DFT results

- LiAlSe2(102) (I-42d, No. 122): r2SCAN γ$_{surf}$ 0.59 J/m²